Q: What does HSE give for silicon magnesium scandium oxynitride glass (Si0.56Mg0.32Sc0.12O1.023N0.398) (remark: a learned potential made the glass)?
A: The computed band gap including tail states is 4.294 eV.

Task: estimate the HSE result for Se-As glass (40 at.% As, balance Se) (remark: a learned potential made the glass).
Answer: computed band gap including tail states 1.90 eV

Task: estimate the HSE result for silicon aluminum titanium oxynitride glass (Si0.53Al0.38Ti0.09O1.061N0.499) (remark: a learned potential made the glass).
Answer: computed band gap including tail states 3.171 eV

Task: estimate the HSE result for Mg0.64Si0.36O1.36 glass (remark: a learned potential made the glass).
Answer: computed band gap including tail states 5.187 eV

Task: estimate the HSE result for Si0.71Mg0.2Al0.09O1.75 glass (remark: a learned potential made the glass).
Answer: computed band gap including tail states 5.538 eV

Task: estimate the HSE result for silicon yttrium aluminum oxynitride glass (Si0.58Y0.35Al0.07O1.09N0.467) (remark: a learned potential made the glass).
Answer: computed band gap including tail states 4.445 eV

Task: estimate the r²SCAN result for silicon strontium magnesium lanthanum oxynitride glass (Si0.38Sr0.31Mg0.22La0.09O1.28N0.096) (remark: a learned potential made the glass).
Answer: computed band gap including tail states 3.383 eV

Q: What does r²SCAN give for Si0.51Mg0.4Ta0.09O1.65 glass (remark: a learned potential made the glass)?
A: The computed band gap including tail states is 4.320 eV.

Task: estimate the HSE result for Si0.74Al0.17Ti0.09O1.92 glass (remark: a learned potential made the glass).
Answer: computed band gap including tail states 4.848 eV

Q: What does HSE give for Si0.86Sc0.14Ox glass (remark: a learned potential made the glass)?
A: The computed band gap including tail states is 5.824 eV.

Q: What does HSE give for amorphous Si89Al11 oxynitride with 26% N (remark: a learned potential made the glass)?
A: The computed band gap including tail states is 4.786 eV.

Q: What does HSE give for silicon yttrium aluminum oxynitride glass (Si0.7Y0.25Al0.05O1.212N0.426) (remark: a learned potential made the glass)?
A: The computed band gap including tail states is 4.731 eV.

Q: What does HSE give for amorphous Si74Al21Ti5 oxynitride with 17% N (remark: a learned potential made the glass)?
A: The computed band gap including tail states is 4.153 eV.

Q: What does HSE give for Si0.76Ta0.17Y0.07Ox glass (remark: a learned potential made the glass)?
A: The computed band gap including tail states is 5.527 eV.

Task: estimate the HSE result for silicon aluminum yttrium oxynitride glass (Si0.62Al0.26Y0.12O1.678N0.088) (remark: a learned potential made the glass).
Answer: computed band gap including tail states 5.324 eV

Task: estimate the HSE result for silicon yttrium aluminum lanthanum oxynitride glass (Si0.67Y0.12Al0.11La0.1O1.548N0.191) (remark: a learned potential made the glass).
Answer: computed band gap including tail states 4.733 eV